Ti2V2CN (space group C2/m) ((001) in-plane biaxial strain of -0.5%) was studied in r2SCAN meta-GGA, where its density of states within about 0.4 eV of the Fermi level equals 0.592 states/eV per atom, its energy relative to the unstrained cell equals 0.934 meV/atom and its mean in-plane stress, positive in tension equals -2.443 GPa.
Within DFT (PBE), Ru2RhCoAl4 (space group P4/mmm) is found to have a lattice constant a of 5.915 Å, a lattice constant c of 2.989 Å, a density of 7.492 g/cm³ and a mean distance to the nearest neighbour of 2.550 Å.
Within DFT (PBEsol), GeInSbSe4 (space group I-4m2) is found to have an energy of formation of -0.24 eV/atom.
Within PBE+D3(BJ), TaW3S8 (space group Cm) ((100) in-plane biaxial strain of +1%) is found to have a lattice constant a of 11.97 Å, a lattice constant b of 3.231 Å, a lattice constant c of 11.21 Å, a density of 7.674 g/cm³, a mean distance to the nearest neighbour of 2.416 Å and a shortest distance from Ta to its first shell of neighbours of 2.443 Å.